Simulation summary

free-standing (101) slab of polar orthorhombic (Pca21) ZrO<sub>2</sub> with 8 cation layers, polar axis c, at -3% biaxial strain, with 1 × (OH⁻ added on the positive face and H⁺ added on the negative face) per 35 Å² cell by r²SCAN+rVV10 (remark: not checked against measurements) → surface energy (mean of both faces, relative to the equally strained crystal and free H2O at 0 K) 1.29 J/m2, energy relative to the bulk monoclinic (P21/c) phase without strain and free H2O at 0 K 462.2 meV per cation, energy of the equally strained crystal that it was cut from relative to the bulk monoclinic (P21/c) phase without strain 111.8 meV per cation
unsupported (112) nanosheet comprising 8 cationic layers of t-HfO<sub>2</sub> (P42/nmc), indexed on a 3.6 × 3.6 × 5.2 Å cell, with 1 HCl taken up on each face per 36 Å² cell by one-shot HSE06 on r²SCAN+rVV10 orbitals and geometries (remark: not checked against measurements; it may have no barrier to the lower form; only metastable) → surface energy (mean of both faces, relative to the crystal and free HCl at 0 K) 0.47 J/m2, energy relative to the bulk monoclinic (P21/c) phase and free HCl at 0 K 288.1 meV per cation, energy change from the bare film (per HCl taken up, negative if favorable) -2.782 eV